amorphous InGaZnO₄ cooled from the melt at 270 K/ps, O atom (bonded to 2 In and 1 Zn at 1.94 to 2.07 Å), defect-free, melt-quenched sample 5 by LAK on r2SCAN geometries (remark: such values missed their lab check; a learned potential made the glass) => nuclear quadrupole coupling constant C_Q of ¹⁷O 3.39 MHz
a-Ga-Zn-O (cation ratio Ga:Zn = 1:2), O atom (bonded to 4 Zn; 2.98 Å from the defect) at an O vacancy (charge 0; the missing O was bonded to 1 Ga and 3 Zn; nearest metals Zn at 1.5 Å, Ga at 1.7 Å, Zn at 2.0 Å, Zn at 3.1 Å and Zn at 3.2 Å) by HSE06 on r2SCAN geometries (remark: such values missed their lab check; a learned potential made the glass) => nuclear quadrupole coupling constant C_Q of ¹⁷O 2.70 MHz
amorphous mixed oxide of indium, gallium and zinc in the atomic proportions 2:1:1, O atom (bonded to 2 In and 2 Zn at 1.99 to 2.21 Å), defect-free, melt-quenched sample 6 by DFT-r2SCAN (remark: such values missed their lab check; a learned potential made the glass) => nuclear quadrupole coupling constant C_Q of ¹⁷O 4.54 MHz, EFG asymmetry parameter η 0.31
amorphous mixed oxide of indium, gallium and zinc in the atomic proportions 2:1:2, O atom (bonded to 2 In and 1 Zn at 1.90 to 2.08 Å), defect-free, melt-quenched sample 1 by r2SCAN with semicore states (remark: such values missed their lab check; a learned potential made the glass) => nuclear quadrupole coupling constant C_Q of ¹⁷O 5.76 MHz
amorphous mixed oxide of indium, gallium and zinc in the atomic proportions 1:1:2, O atom (bonded to 1 In, 1 Ga and 1 Zn; 2.86 Å from the defect) at interstitial H (charge +1; as a hydroxyl; nearest metals Ga at 2.5 Å, Zn at 2.6 Å, Zn at 2.6 Å, Ga at 2.7 Å and In at 2.7 Å) by HSE06 on r2SCAN geometries (remark: such values missed their lab check; a learned potential made the glass) => nuclear quadrupole coupling constant C_Q of ¹⁷O -3.14 MHz
amorphous In-Ga-Zn oxide (In:Ga:Zn = 4:2:3), O atom (bonded to 2 In and 2 Zn at 1.92 to 2.35 Å), defect-free, quenched sample 4 by HSE06 on r2SCAN geometries (remark: such values missed their lab check; a learned potential made the glass) => nuclear quadrupole coupling constant C_Q of ¹⁷O 4.75 MHz
a-In-Ga-O (cation ratio In:Ga = 1:1), O atom (neighbours In at 2.10 Å (which has 5 O), In at 2.22 Å (6 O), In at 2.30 Å (5 O), In at 2.35 Å (6 O); 2.99 Å from the defect) at an O vacancy holding one H (charge +1; as H on metal; the missing O was bonded to 2 In and 1 Ga; nearest metals In at 1.8 Å, In at 2.0 Å, Ga at 2.8 Å, In at 3.6 Å and Ga at 3.7 Å) by HSE06 on r2SCAN geometries (remark: such values missed their lab check; a learned potential made the glass; includes a lasting rearrangement of the glass) => nuclear quadrupole coupling constant C_Q of ¹⁷O 1.84 MHz, EFG asymmetry parameter η 0.69
amorphous mixed oxide of indium, gallium and zinc in the atomic proportions 5:1:6, O atom (bonded to 3 In and 1 Zn; 1.92 Å from the defect) at interstitial H (charge -1; as a hydroxyl; nearest metals Zn at 2.3 Å, Zn at 2.4 Å, In at 2.7 Å, In at 2.7 Å and In at 3.1 Å) by LAK on r2SCAN geometries (remark: such values missed their lab check; a learned potential made the glass; metals trap two of the electrons, and in HSE06 such forms are almost never as stable as charge +1; includes a lasting rearrangement of the glass; the sign means little, as η is near 1) => nuclear quadrupole coupling constant C_Q of ¹⁷O 2.31 MHz